First-principles data

PBEsol, with HSE06's band energies predicts that 4H-PbI$_{2}$ (space group P6$_{3}$mc) has an acoustic phonons' share of the electrons' resistance of 0.0 % and an electron mobility in the basal plane of 46 cm²/(V s).